Crystal  Symmetry  Case  Functional  Biaxial elastic modulus M at small strain [GPa]
AlAs  F-43m  under equibiaxial tensile strain in the (100) plane, relaxed along the normal  r2SCAN  120